Simulation summary

SOGGA predicts that monoclinic Co₄P₄SeTe₃ in Pc, #7 has an alloy formation enthalpy from the Pbca parent compounds CoPSe and CoPTe of 18.69 meV/atom.